HSE06 ΔSCF on r2SCAN+rVV10 geometries run on ZrO2(-111) (monoclinic, clean surface), surface Zr atom (bonded to 6 O, and to O of the adsorbate; 1.3 Å below the adsorbate-free surface's top heavy atom) beside intact adsorbed MeOH, adsorbed at an areal density of 0.75/nm² (remark: its lab check passed, but had no case like this; its calibration, in a metal, may not carry over; less sure for a transition metal in a compound) finished: BE(Zr 3d5/2) relative to E_vac of the surface prior to adsorption (single-line experimental calibration) = 186.84 eV
HSE06 ΔSCF on r2SCAN+rVV10 geometries run on OH-terminated α-cristobalite SiO2(101) bearing 4.9 single Si–OH groups per square nanometer, Zr atom (in Cl2H2NZr; bonded to N and 2 Cl, and to 2 O of the surface) of the adsorbed product of the step O-ZrCl3* + NH3 → O-ZrCl2(NH2)* + HCl (earlier: ZrCl4 binds at O-H and loses Cl as HCl), adsorbed at an areal density of 0.61/nm² (remark: its lab check passed, but had no case like this; its calibration, in a metal, may not carry over; the product may have lower forms; less sure for a transition metal in a compound) finished: BE(Zr 3d5/2) relative to E_vac of the surface prior to adsorption (single-line experimental calibration) = 188.22 eV